Computed values

AlScPAs in R3m, No. 160, +0.5% (11-20) biaxial strain by MS-B86bl -> ΔE vs. the undeformed cell 0.321 meV per atom, mean biaxial stress (tension positive) 0.554 GPa
SnSi5 in I-4m2, +1.5% uniaxial strain along [001] by r²SCAN -> ΔE vs. the undeformed cell 1.786 meV per atom, σ (uniaxial, tension positive) 1.742 GPa
Y2CN2O2 in P-3m1, No. 164, -1.5% (0001) biaxial strain by r²SCAN -> ΔE vs. the undeformed cell 4.780 meV per atom, mean biaxial stress (tension positive) -3.578 GPa
Zr2N2Se in P6_3/mmc, No. 194, +1% (0001) biaxial strain by r²SCAN -> ΔE vs. the undeformed cell 3.102 meV per atom, mean biaxial stress (tension positive) 3.164 GPa
Ti2CGe MAX phase, +1% (10-10) biaxial strain by MACE-MPA-0 (machine-learned potential) -> ΔE vs. the undeformed cell 2.317 meV per atom, mean biaxial stress (tension positive) 2.763 GPa
scheelite-type VLuO4, +4.5% shear, axes [100] and [001] by r²SCAN -> ΔE vs. the undeformed cell 4.442 meV per atom, stress in shear 2.782 GPa
AlGa4P2As3 in R3m, No. 160, +3% (0001) biaxial strain by GFN1-xTB (tight binding) -> ΔE vs. the undeformed cell 16.07 meV per atom, mean biaxial stress (tension positive) 3.555 GPa
Al4SiC4 in P6_3mc, No. 186, +2.25% uniaxial strain parallel to [11-20] by PET-OMat-S (machine-learned potential) -> ΔE vs. the undeformed cell 5.084 meV per atom, σ (uniaxial, tension positive) 6.269 GPa
AgLaBaS3 in Cmcm, No. 63, +3% uniaxial strain parallel to [001] by vdW-DF-C09 -> ΔE vs. the undeformed cell 5.446 meV per atom, σ (uniaxial, tension positive) 2.259 GPa
TaCo2Al in Fm-3m, -2.25% biaxial strain in the (001) plane, other dimensions held by EAM (force field) -> ΔE vs. the undeformed cell 13.01 meV per atom, mean biaxial stress (tension positive) -7.277 GPa
cubic Al3Ti, -0.5% (001) biaxial strain by EAM (force field) -> ΔE vs. the undeformed cell 0.459 meV per atom, mean biaxial stress (tension positive) -0.897 GPa
Zn2HgCdSe4 in P3m1, No. 156, +6.75% shear, axes [11-20] and [1-100] by PET-OMAD-S (machine-learned potential) -> ΔE vs. the undeformed cell 6.140 meV per atom, stress in shear 1.127 GPa
AlAgS2 in P3m1, No. 156, +1.5% (0001) biaxial strain by r²SCAN -> ΔE vs. the undeformed cell 4.052 meV per atom, mean biaxial stress (tension positive) 2.300 GPa
SnGe2N4 in Imma, +0.5% biaxial strain in the (010) plane by PET-OMat-S (machine-learned potential) -> ΔE vs. the undeformed cell 0.733 meV per atom, mean biaxial stress (tension positive) 2.190 GPa
Zn2SeTe in P-4m2, No. 115, uniaxially strained by +1.5% along [001], zero transverse strain by GGA-PBEsol -> ΔE vs. the undeformed cell 0.756 meV per atom, σ (uniaxial, tension positive) 1.163 GPa
CuPt-ordered GaAlAs2 in R3m, +1.5% biaxial strain in the (0001) plane by r²SCAN -> ΔE vs. the undeformed cell 5.216 meV per atom, mean biaxial stress (tension positive) 2.450 GPa